| Formula | Space group | Theory | Hole mass (harmonic mean over directions) [m_e] |
|---|---|---|---|
| Al6PAs5 | R3, no. 146 | SCAN | 0.346 |